Simulation summary

* (110)-oriented rock-salt lead(II) telluride surface, film thickness 9.3 Å: r²SCAN calculated Eg (direct) 1.275 eV [experiment: bulk PbTe (rocksalt, Fm-3m): smallest direct gap 0.32 eV (300 K, direct)]
* NaBiS2 (sodium bismuth sulfide) (R-3m, rhombohedral), (11-20) facet, film thickness 16.3 Å: GGA-PBE specific surface energy 0.4 J/m²